Calculated properties

- aqueous cleavage of the Si-O bond of Si(CF3)(OH)2-OSiH3 (a cluster model of a low-k film or a silane's monolayer) by HF2⁻, 3 further explicit waters, etchant at 1 mol/L, associative path: r2SCAN-D4/SMD//B3LYP-D4 (remark: this method missed its lab check; in ωB97M-V/SMD it lies below a neighboring minimum, so is no barrier from that side; the vibrations don't confirm a saddle) Gibbs energy of the second transition state relative to the separated reactants (H transfer, 25 °C) 0.1 kJ/mol
- HCOOH(ad) → COOH(ad) + H(ad) on Cp/Ru(0001) (Cp precoverage 1.9 × 10¹⁴ cm⁻²), 1.59 nm² cell: rev-vdW-DF2 (remark: not checked against measurements) reaction energy (each species adsorbed separately) -0.89 eV
- a-In-Ga-O (cation ratio In:Ga = 1:5), O atom (bonded to 3 Ga; 2.92 Å from the defect) at an O vacancy (charge 0; the missing O was bonded to 1 In and 2 Ga; nearest metals In at 1.4 Å, Ga at 1.5 Å, Ga at 2.5 Å, In at 3.4 Å and Ga at 3.6 Å): r²SCAN (remark: such values missed their lab check; a learned potential made the glass) quadrupole coupling C_Q of ¹⁷O 5.38 MHz, field-gradient asymmetry η 0.54
- AuAl2 (space group Fm-3m, #225), phosphorus interstitial (P_i), P takes a site of Au and pushes that atom out, under 1 bar each of PH3 and H2, if no compound forms: PBEsol on rescaled r2SCAN geometries (remark: not checked against measurements; the lowest interstitial has a host atom off its site, which may take a high barrier to reach; in the undisturbed crystal it would dissolve less, bind to vacancies more strongly and perhaps move faster) log10 of the solubility in P atoms per host atom (100 °C) -17.6, log10 of the solubility in P atoms per host atom (400 °C) -9.0, log10 of the solubility in P atoms per host atom (800 °C) -4.9
- anatase TiO2(001) with a terminal hydroxyl coverage of 4.7 OH/nm², reaction OH* + NH3 → NH2* + H2O (surface group's replacement), 1.28 nm² cell: transition-state theory on r2SCAN+rVV10 (remark: not checked against measurements; a barrierless path may exist; the barrier may be largely the molecule's release from another site; the products lie above the transition state) log10 of the rate of crossing the barrier in s⁻¹ (from the gas at 1 Torr, per free site, 100 °C) -2.6, log10 of the rate of crossing the barrier in s⁻¹ (from the gas at 1 Torr, per free site, 200 °C) -1.6, log10 of the rate of crossing the barrier in s⁻¹ (from the gas at 1 Torr, per free site, 300 °C) -0.9, log10 of the rate of crossing the barrier in s⁻¹ (from the gas at 1 Torr, per free site, 400 °C) -0.4, log10 of the rate constant of crossing the barrier in s⁻¹ (from the adsorbed state, 100 °C) -2.1, log10 of the rate constant of crossing the barrier in s⁻¹ (from the adsorbed state, 200 °C) 1.1
- C (space group P63/mmc, #194), graphitic structure, in shear on (10-10) along [-12-10], other stresses relaxed: r2SCAN+rVV10 (remark: not checked against measurements; in r2SCAN+rVV10 an instability sets in before the peak) engineering shear strain at the peak stress 31.5 %
- amorphous In-Ga-Zn oxide (In:Ga:Zn = 1:1:2), O atom (neighbours Ga at 1.81 Å (which has 4 O), Zn at 1.95 Å (4 O), In at 2.06 Å (4 O); 2.77 Å from the defect) at an O vacancy with one H 3.1 Å away (charge 0; as H on metal; the missing O was bonded to 2 Ga and 1 Zn; the metals nearest to the vacant site are In at 1.9 Å, Zn at 2.2 Å, Ga at 2.7 Å, In at 3.0 Å and Ga at 3.1 Å): HSE06 on r2SCAN geometries (remark: not checked against measurements; a learned potential made the glass; it may ionize in a larger cell; this form is never the stable one in HSE06) isotropic ¹⁷O hyperfine coupling -70.4 MHz, principal ¹⁷O hyperfine value (smallest in size) -56.1 MHz, principal ¹⁷O hyperfine value (middle in size) -56.4 MHz, principal ¹⁷O hyperfine value (largest in size) -98.8 MHz
- HfO2 (space group Pca21, #29), hafnium-site tantalum (Ta_Hf), charge -1, spin 1, about C1 symmetry, nucleus: O with 3 Hf at 2.03 to 2.14 Å, 3.54 Å from the atom with the most spin: HSE06 (remark: the electron may be partly the host's own) principal ¹⁷O hyperfine value (smallest in size) -3.99 MHz, principal ¹⁷O hyperfine value (middle in size) -4.11 MHz, principal ¹⁷O hyperfine value (largest in size) -6.93 MHz, core-polarization part of the isotropic ¹⁷O hyperfine coupling 0.59 MHz
- the reaction Ir(EtCp)(chd)* → Ir(EtCp)* + chd* on Ir(111) precovered with 7.4 O per nm², 1.61 nm² cell, chd: 1,3-cyclohexadiene: rev-vdW-DF2 (remark: this method missed its lab check on clean surfaces' barriers; the clean surface's value is doubtful; DFT didn't follow the whole path; it binds differently on the clean surface) energy of the transition state less that on the clean surface, both relative to the gas 0.67 eV
- polar orthorhombic (Pca21) HfO2 with Sc on 6.25% of the cation sites and V on 6.25% of the cation sites, stress-free, one quasi-random Hf28Sc2V2O64 cell, uniform polarization reversal through the tetragonal structure: r2SCAN+rVV10 (remark: the tetragonal structure is distorted) volume per cation site (at the transition state) 33.24 Å³, computed band gap (at the transition state) 2.40 eV
- amorphous In-Ga-Zn oxide (In:Ga:Zn = 2:3:1), O atom (neighbours Ga at 1.90 Å (which has 6 O), Ga at 1.93 Å (5 O), In at 2.10 Å (6 O)), defect-free, quenched sample 2, 1 eV broadening, energy scale calibrated to ZnO's measured peak: r2SCAN with a full core hole (remark: not checked against measurements; a learned potential made the glass) peak cross-section of the O K-edge absorption (1st of 4 peaks) 0.95 Mb, peak cross-section of the O K-edge absorption (2nd of 4 peaks) 0.71 Mb, peak cross-section of the O K-edge absorption (3rd of 4 peaks) 0.85 Mb, peak cross-section of the O K-edge absorption (4th of 4 peaks) 0.90 Mb
- an O vacancy in amorphous Ga-Sn oxide (Ga:Sn = 1:1), Fermi level at the conduction band minimum, against ½O2: HSE06 (relaxed in HSE06) (remark: a learned potential made the glass; not checked against measurements) standard deviation over sites of the formation energy (charge +2) 0.83 eV
- (111)A-oriented InP with a clean 2×2 surface, reaction AsH3(g) → AsH2* + H* (dissociative adsorption; AsH2 goes to the In atom and H to the P atom) at two bonded surface atoms (bare In and bare P), 1.80 nm² cell: ωB97M-V//r2SCAN+rVV10 (remark: not checked against measurements) adsorption energy before reaction (negative if bound) -0.39 eV, reaction energy (from the separated reactants to the product) -0.86 eV
- single interstitial La atom in a-SrTiO3, charge +3, mean over cells: r²SCAN (remark: a learned potential made the glass) Bader charge of La (at the start of migration) 2.19 e, net spin moment (at the start of migration) 0.0 μB, distance from La to its nearest atom (at the start of migration) 2.38 Å, strain energy of the glass (at the start of migration) 5.08 eV
- gaseous Te(OH)2, name: dihydroxotellurium: binary-encounter-Bethe (BEB) theory on G0W0 levels//ωB97X-D3(BJ) (remark: not checked against measurements) electron-impact ionization rate coefficient (Maxwellian electrons, kT = 2 eV) 4.9e-16 m³/s, electron-impact ionization rate coefficient (Maxwellian electrons, kT = 3 eV) 3e-15 m³/s, electron-impact ionization rate coefficient (Maxwellian electrons, kT = 5 eV) 1.6e-14 m³/s, electron-impact ionization rate coefficient (Maxwellian electrons, kT = 10 eV) 7e-14 m³/s
- single interstitial P atom in a-TaB2, relaxed from the largest voids, mean over sites: r²SCAN (remark: this method missed its lab check; a learned potential made the glass; single hops understate the barrier to diffusion) barrier of the easiest single hop 1.67 eV, solution energy at the easiest hop's saddle (against bulk P) 2.94 eV
- MoN (space group Pnma, #62), helium interstitial (He_i), under 1 bar of He, if no compound forms: PBEsol on rescaled r2SCAN geometries (remark: not checked against measurements; the defect's cell may have distorted, which slightly raises its energy) log10 of the solubility in He atoms per host atom (100 °C) -72.5, log10 of the solubility in He atoms per host atom (400 °C) -43.3, log10 of the solubility in He atoms per host atom (800 °C) -29.8
- substitutional N on the O site in amorphous Ga-Zn-O (Ga:Zn = 5:1), mean over sites: HISS (remark: a learned potential made the glass; not checked against measurements, and a related check on crystals missed; a single hole may be bound too weakly) transition level below conduction band (+1/0) 2.19 eV, transition level below conduction band (0/-1) 1.86 eV, transition level above valence band (+1/0) 2.21 eV, transition level above valence band (0/-1) 2.55 eV
- InGaZnO4 (space group P2/m, #10), zinc-site lithium complexed with indium-site tin (Li_Zn–Sn_In), with its cations ordered, on the In site with 6 O neighbours at a mean 2.19 Å, net spin 1 μB at charge +1 and 0 μB at charge 0, in a metastable form at charge +1: HSE06 (remark: the pair isn't bound at some charges) mass-weighted displacement ΔQ between the charge states (+1/0) 2.73 amu^½ Å, largest displacement of an atom between the charge states (+1/0) 0.15 Å
- alpha-quartz SiO2 (space group P3221, #154), oxygen-site carbon complexed with the copper interstitial (C_O–Cu_i), charge +2, spin 1/2, about C1 symmetry, nucleus: Si with 3 O at 1.57 to 1.68 Å and 1 C at 1.84 Å, 1.84 Å from the atom with the most spin: HSE06 (remark: may be spin-contaminated) net spin on the atom (in its Voronoi cell) 0.027 electrons, net s spin on the atom (in its PAW sphere) -0.003 electrons, net p spin on the atom (in its PAW sphere) -0.003 electrons, net d spin on the atom (in its PAW sphere) 0.010 electrons
- SiGe (F-43m) at a substitutional Mn doping level of 7.3×10²⁰ cm⁻³ (Ge-site dopant fraction x = 3.12%), ordered alloy, periodic array of neutral dopants, at the undoped r2SCAN lattice, no spin-orbit coupling: HSE06 on r2SCAN geometries (remark: not checked against measurements; the valence band edge is ill-defined) mean energy of the lowest minority-spin Mn d level in the conduction band (above the valence band edge) 2.29 eV, bottom of the lowest minority-spin Mn d level in the conduction band (above the valence band edge) 2.25 eV, top of the lowest minority-spin Mn d level in the conduction band (above the valence band edge) 2.32 eV, filling of the lowest minority-spin Mn d level in the conduction band 0.0 %, share on Mn of the lowest minority-spin Mn d level in the conduction band 37 %
- amorphous In-Zn oxide (In:Zn = 1:2), Zn atom (bonded to 4 O; 4.00 Å from the defect) at interstitial H (charge -1; as H on metal; nearest metals Zn at 1.6 Å, In at 2.2 Å, Zn at 2.4 Å, Zn at 3.1 Å and In at 3.3 Å): HSE06 on r2SCAN geometries (remark: such values missed their lab check; a learned potential made the glass; usually not the lowest form at this charge) quadrupole coupling C_Q of ⁶⁷Zn -15.1 MHz
- N2O(ad) → N2(ad) + O(ad) on Cp/Mo(110) (Cp precoverage 2.3 × 10¹⁴ cm⁻²), 1.75 nm² cell: rev-vdW-DF2 N-O distance in the transition state (breaking bond) 1.67 Å, magnitude of the transition state's imaginary frequency (rigid slab) 373 cm-1, net Bader charge on the adsorbate in the transition state -1.72 e, zero-point correction to the forward barrier -0.03 eV
- the reaction 3 MoI4(g) + 2 SiH3N(CH3)2(g) → Mo3Si(s) + SiI4(g) + 2 CH3NCH2(g) + 8 HI(g): rev-vdW-DF2 (remark: this method missed its lab check, putting depositions too far uphill) electronic reaction energy 1.69 eV, reaction free energy with each gas at 1 bar (200 °C) -2.36 eV, reaction free energy with each gas at 1 bar (300 °C) -3.06 eV, reaction free energy with each gas at 1 bar (400 °C) -3.76 eV
- 0.781 at.% O-substituted Ge (Fd-3m, impurity density 3.4×10²⁰ cm⁻³), periodic array of neutral dopants, at the undoped r2SCAN lattice, site symmetry mm2, no spin-orbit coupling, conduction band edge taken at L: r²SCAN (remark: not checked against measurements; another form is close in energy, and other methods may prefer it; its carriers are neither clearly free nor bound) shift on doping of the fourth-lowest level into which the conduction band edge splits 0.095 eV, spectral weight of the fourth-lowest level into which the conduction band edge splits 36 %
- O interstitial near the amorphous Al2O3/amorphous InGaZn4O7 interface, 6.4 Å into the amorphous InGaZn4O7 from interface 2, bonded to 3 In at charge 0, bonded to 3 In at charge -2, Fermi level at the VBM of amorphous InGaZn4O7, against O2 molecules: r²SCAN (remark: one site in one model; the defect moves or rebonds away from this site; not checked against measurements) formation energy (charge 0) 0.72 eV
- second transition state in the aqueous cleavage of the Si-O bond of Si(OH)3-OH by F⁻, no further explicit waters, etchant at 1 mol/L, associative path; at this point: Si-O breaks and H transfer: B3LYP-D4/C-PCM Si-O distance (bond to the leaving group) 2.608 Å, magnitude of the imaginary frequency 137 cm-1
- w-AlN, aluminum-site calcium complexed with aluminum-site titanium (Ca_Al–Ti_Al), in its lowest form at each charge: HSE06 (remark: not checked against measurements) change in formation energy at a hydrostatic volume change of -1.5% (charge 0) 293 meV, change in formation energy at a hydrostatic volume change of +1.5% (charge 0) -287 meV, change in formation energy at -2% biaxial strain in the (001) plane (charge 0) 712 meV, change in formation energy at +2% biaxial strain in the (001) plane (charge 0) -749 meV, change in formation energy at -1% strain under uniaxial stress along [100] in the most favourable orientation (charge 0) 121 meV, change in formation energy at +1% strain under uniaxial stress along [100] in the most favourable orientation (charge 0) -137 meV
- amorphous Ga-Zn oxide (Ga:Zn = 1:2), Zn atom (bonded to 3 O; to 4 O without the defect; 1.63 Å from the defect) at an O vacancy with one H 2.4 Å away (charge -1; as H on metal; the missing O was bonded to 1 Ga and 3 Zn; the metals nearest to the vacant site are Zn at 1.6 Å, Ga at 1.8 Å, Zn at 2.0 Å, Zn at 2.5 Å and Zn at 3.5 Å): r²SCAN (remark: such values missed their lab check; a learned potential made the glass; metals trap two of the electrons, and in HSE06 such forms are almost never as stable as charge +1) quadrupole coupling C_Q of ⁶⁷Zn -16.2 MHz, field-gradient asymmetry η 0.74
- β-Ga2O3, gallium-site lithium complexed with a missing oxygen atom (Li_Ga–v_O), on the Ga site with 6 O neighbours at a mean 2.00 Å and the O site with 3 Ga neighbours at a mean 1.87 Å, net spin 1 μB at charge -1 and 0 μB at charge -2, in a metastable form at charge -1: DD-r2SCAN + one-dimensional multiphonon theory with HSE06 coupling (remark: one charge is never the lowest (negative U); such values missed their lab check badly, and real capture can be far faster) direct multiphonon capture cross-section at 300 K (electron capture at charge -1) 7e-16 cm²
- bare Ta(110), surface Ta atom (bonded to 10 Ta, and to Si of the adsorbate; level with the adsorbate-free surface's top heavy atom) beside the adsorbed product of the step SiH4 → SiH3* + H*, coverage 0.81 per nm²: r2SCAN ΔSCF on r2SCAN+rVV10 geometries (remark: its lab check passed, but had no case like this; the product may have lower forms) core-level Ta 4f7/2 binding energy (from the Fermi level, calibrated to one measured line) 21.81 eV, core-level Ta 4f7/2 binding-energy shift (relative to the substrate's own line) 0.24 eV, initial-state part of the Ta 4f7/2 shift (relative to the substrate's own line) 0.31 eV, final-state (screening) part of the Ta 4f7/2 shift (relative to the substrate's own line) -0.07 eV
- reaction Rh(C2H4)2(Cp)* → Rh(C2H4)2* + (Cp)* on Rh(111) precovered with 7.6 CO per nm², 1.57 nm² cell: rev-vdW-DF2 (remark: this method missed its lab check on clean surfaces' barriers; the clean surface's value is doubtful; DFT didn't follow the whole path) energy of the transition state less that on the clean surface, both relative to the gas -0.63 eV